Calculations on Mo substituting for Ti in SrTiIr [P4/nmm] (1 in 8) with r²SCAN yield a cell length a of 4.350 Å, a unit-cell parameter c of 7.953 Å, an average distance from the impurity site to the 4 nearest atoms of 2.494 Å and a lattice volume change on a per-atom basis of -2.591 %. With HSE12s, we obtain for the (0001) surface plane of Ni3Cu2Ge2 [#166] (12.3 Å thin film) an electronic DOS in a window of about ±0.2 eV centered on the Fermi energy of 0.301 states/eV per atom. With GGA-PBEsol, we obtain for the (110) surface plane of BiSc3Te2 [#139] (8.8 Å thin film) an electronic DOS in a window of about ±0.2 eV centered on the Fermi energy of 0.512 states/eV per atom. With r²SCAN, we obtain for ZnAu2Pd2 [#69] a cell length a of 4.152 Å, a unit-cell edge length b of 4.159 Å, a unit-cell parameter c of 18.00 Å, a mass per unit volume of 14.36 g/cm³, an average nearest-neighbour interatomic distance of 2.691 Å and a mean Au–neighbor distance (12 nearest neighbors) of 2.894 Å. Calculations on the point defect Fe_Ni (site 2 of 2) in α-MoNiO4 [#12] (1/4 substitution) with HSE yield a computed HOMO-LUMO gap of 1.740 eV, a net μ_spin per cell of 10 μ_B and a maximum spin magnetic moment on a single atom of 3.677 μ_B. Calculations on the (10-10) surface plane of Zn2IrSr [#194] (11.2 Å thin film) with GGA-PBEsol yield a surface energy of 1.11 J/m^2. With BLYP, we obtain for Pb substituting for Li in LiMnO2 [Fddd] (1 in 8) (remark: doubtful: it includes the strain energy of another functional's geometry) an energy of substitution of 5.36 eV. Calculations on the point defect B_Se in beta-InSe [#194] (1/16 substitution) with BEEF-vdW yield a net μ_spin per cell of 0.997 μ_B and a maximum spin magnetic moment on a single atom of 0.203 μ_B. Calculations on the (110) surface of Au8Ag3Ga2 [Cmmm] (7.0 Å film) with HSE (remark: doubtful: it includes the strain energy of another functional's geometry) yield a surface energy of 0.69 J/m^2. Calculations on the (100) surface plane of RuNb2Si2 [#127] (6.1 Å thin film) with GGA-PBEsol yield a vacuum work function of 4.43 eV. Calculations on the neutral point defect Cu_i in PtNiF6 [#148] (vs. pure elements, 32 atoms/cell) with GGA-PBEsol yield a defect formation enthalpy ΔH_f of 1.84 eV. Calculations on the (10-10) surface plane of MoWC [#164] (7.9 Å thin film) with r²SCAN yield a vacuum work function of 3.83 eV. Calculations on the neutral point defect v_Th in Os2Th [#227] (osmium-rich, 24 atoms/cell) with SCAN (remark: doubtful: it includes the strain energy of another functional's geometry) yield a defect formation enthalpy ΔH_f of 2.59 eV. With r²SCAN, we obtain for Y2La3 [#166] a V/N of 35.5 Å³ per atom. Calculations on the (100) surface of CaZn2GaSi [I-4m2] (6.0 Å film) with PET-OMat-S (machine-learned potential) yield a surface energy of 0.71 J/m^2. Calculations on SnPbSe2 [#10] with MS0 yield a computed HOMO-LUMO gap of 0.000 eV. Calculations on a thin (10-11)-oriented layer of Sn4Ir3 (thickness ≈ 7 Å, Si substituted for the outermost Sn) with HSE (remark: doubtful) yield an electronic DOS in a window of about ±0.2 eV centered on the Fermi energy of 0.213 states/eV per atom. With DFT-LDA, we obtain for the (010) surface plane of CoLa4Cl5 [#12] (8.7 Å thin film) an ionization energy of 2.61 eV. Calculations on a neutral Mg-on-Ge antisite (8-fold site) in BaMg4Ge3 [P4/mmm] (32-atom cell) with BEEF-vdW yield an electronic DOS in a window of about ±0.4 eV centered on the Fermi energy of 0.238 states/eV per atom. With DFT-LDA, we obtain for the (110) surface plane of MoWNb2 [#216] (9.0 Å thin film) (remark: doubtful) an electronic DOS in a window of about ±0.2 eV centered on the Fermi energy of 0.914 states/eV per atom. Calculations on the (110) surface plane of TlHgYMg [#216] (12.7 Å thin film) with HISS+SOC yield a vacuum work function of 4.02 eV. With r2SCAN+D3(BJ), we obtain for the point defect Tl_Ga in GaZn3Pt4 [#12] (1/4 substitution) an energy of substitution of 2.03 eV. With r2SCAN-L, we obtain for Al2ScLa [#225] an electronic DOS in a window of about ±0.4 eV centered on the Fermi energy of 0.500 states/eV per atom. With DFT-LDA, we obtain for the (100) surface plane of CoTiGe2 [#129] (7.4 Å thin film) an electronic DOS in a window of about ±0.2 eV centered on the Fermi energy of 0.649 states/eV per atom.